Ag1 Cu1 Ni1 Sn1 (F$\bar{4}$3m, cubic), ε$_{biax}$ = +1.5% in the (001) plane by r2SCAN+rVV10 → density of states within about 0.2 eV of the Fermi level 0.393 states/eV per atom, mean Fermi velocity 8.535 10⁵ m/s
Fe3 N1 V1 (Pm$\bar{3}$m, cubic) by PBEsol (remark: doubtful) → density of states within about 0.2 eV of the Fermi level 1.077 states/eV per atom, spin polarisation near the Fermi level -4.11 %, largest spin moment on one atom 1.340 μB
C1 N4 Zr5 (R$\bar{3}$m, rhombohedral) by RPBE → density of states within about 0.2 eV of the Fermi level 0.337 states/eV per atom
ordered W$_{0.2}$Mo$_{0.8}$C (Amm2, orthorhombic) by PBE → density of states within about 0.2 eV of the Fermi level 0.203 states/eV per atom
Hf1 Se4 Ta1 (P$\bar{6}$m2, hexagonal) by LDA → density of states within about 0.2 eV of the Fermi level 0.490 states/eV per atom
Cd2 Pt1 (Fm$\bar{3}$m, cubic) by PBEsol → density of states within about 0.2 eV of the Fermi level 0.312 states/eV per atom, mean Fermi velocity 10.45 10⁵ m/s, shear modulus (Hill average) 15.60 GPa, Young's modulus (Hill average) 44.55 GPa, elastic constant C11 122.8 GPa, elastic constant C12 92.04 GPa
Si4 Ta1 Ti1 W2 (Pmm2, orthorhombic) by LDA → density of states within about 0.2 eV of the Fermi level 0.406 states/eV per atom
Re1 S2 Te2 Zr1 (P$\bar{6}$m2, hexagonal), pressure: 2 GPa by r2SCAN+rVV10 → density of states within about 0.2 eV of the Fermi level 0.891 states/eV per atom
orthorhombic nickel germanide, shear strain of +6.75% between the [010] and [001] directions by RPBE → density of states within about 0.2 eV of the Fermi level 0.316 states/eV per atom
C5 Hf1 Nb3 W1 (R3m, rhombohedral), ε$_{biax}$ = +1% in the (0001) plane by PBEsol → density of states within about 0.2 eV of the Fermi level 0.308 states/eV per atom, energy relative to the unstrained cell 4.118 meV/atom, mean in-plane stress, positive in tension 5.902 GPa
Co2 Fe1 Ni4 (R$\bar{3}$m, rhombohedral) by PBE → density of states within about 0.2 eV of the Fermi level 1.118 states/eV per atom, spin polarisation near the Fermi level -70.02 %, largest spin moment on one atom 2.531 μB
F1 Li2 (P$\bar{3}$m1, trigonal), -1.6% [11$\bar{2}$0] uniaxial strain by PBEsol (remark: doubtful) → density of states within about 0.2 eV of the Fermi level 0.133 states/eV per atom
half-Heusler MgCuSn by SCAN → density of states within about 0.2 eV of the Fermi level 0.328 states/eV per atom, mean Fermi velocity 10.28 10⁵ m/s
Co1 Fe1 Ni1 (P2/m, monoclinic), -1.6% [001] uniaxial strain by WC → density of states within about 0.2 eV of the Fermi level 0.828 states/eV per atom, spin polarisation near the Fermi level -59.36 %, largest spin moment on one atom 2.634 μB
Al2 Nb1 (I4/mmm, tetragonal) by PW91 → density of states within about 0.2 eV of the Fermi level 0.719 states/eV per atom, mean Fermi velocity 4.474 10⁵ m/s
OsIrS4 (P2/m), at 0.5 GPa by LDA → density of states within about 0.2 eV of the Fermi level 0.896 states/eV per atom
C1 Nb1 Si1 Zr1 (R3m, rhombohedral) by vdW-DF-cx → density of states within about 0.2 eV of the Fermi level 0.713 states/eV per atom, mean Fermi velocity 3.177 10⁵ m/s
Bi1 Ga1 In1 N1 (P3m1, trigonal) by r2SCAN+rVV10 → density of states within about 0.2 eV of the Fermi level 0.187 states/eV per atom, mean Fermi velocity 10.28 10⁵ m/s
Au1 I1 Te2 (Pmma, orthorhombic), ε$_{biax}$ = +3% in the (010) plane by r²SCAN (remark: doubtful) → density of states within about 0.2 eV of the Fermi level 0.143 states/eV per atom
Li6 Ni1 Pb2 (P$\bar{6}$2m, hexagonal) by PBE (remark: doubtful) → density of states within about 0.2 eV of the Fermi level 0.262 states/eV per atom
In6 Mo1 Ta1 (P4/mmm, tetragonal) by PBE+rVV10L (remark: doubtful) → density of states within about 0.2 eV of the Fermi level 0.295 states/eV per atom, spin polarisation near the Fermi level 25.01 %
O5 Ti4 (I4/m, tetragonal), pressure: 12 GPa by WC → density of states within about 0.2 eV of the Fermi level 0.414 states/eV per atom
FeB-type titanium monoboride by LDA → density of states within about 0.2 eV of the Fermi level 0.512 states/eV per atom
fluorite-type purple gold by WC → density of states within about 0.2 eV of the Fermi level 0.301 states/eV per atom, mean Fermi velocity 11.05 10⁵ m/s